Calculated properties

With DFT (LDA), we obtain for NiAg (space group #51) (spins antiparallel between neighbouring (100) planes) (remark: doubtful: it includes the strain energy of another functional's geometry) a total energy minus that of the run with ferromagnetic starting moments of 3.24 meV per Ni atom.